compound  space group  functional  result
TlNiCl3  P63/mmc  r²SCAN+rVV10  density 5.34 g/cm^3; energy above the lowest-energy combination of other phases -15 meV per atom; cohesive energy Ec 3.42 eV atom⁻¹
BeV2N4  I-42d, tetragonal  DFT-r2SCAN  computed band gap Eg 0.90 eV